Computed values

Compound, Space group, System, Method, Result
HoYO₂(O₂), "Cm, no. 8", (111̄) surface plane, DFT (r2SCAN), surface formation energy 1.02 J/m^2
NbSi₂P₄, "R3m, no. 160", -, optB86b-vdW, net magnetic moment μ 0.00 μB per atom
Li2CaSnGeTe4, Cm, -, HSEsol, net magnetic moment μ 0.00 μB per atom
MgBe5N4, R3m, -, DFT (r2SCAN), computed minimum direct band gap 4.30 eV